Crystal & Space group & Case & Method & Remark & net spin magnetic moment per cell [μB] & Maximum local spin moment [μB] & Maximum absolute site-resolved orbital moment m$_{orb}$ [μB] \\
\hline
2H-MoS2 & P63/mmc & Gd substituting for Mo, 1 in 8 & LDA+U+SOC & doubtful & 8.99 & 6.929 & 0.056 \\